Compound  Case  Method  Remark  e²Qq/h (¹⁴N) [MHz]
w-aluminum nitride  nitrogen–scandium defect pair (N_{i}–Sc_{Al}), charge 0, spin 1/2, about Cs symmetry, nucleus: N with 4 Al at 1.87 to 1.90 Å, 2.74 Å from the atom with the most spin, mean of 2 alike  PBEsol on HSE06 geometries  the sign means little, as η is near 1  0.25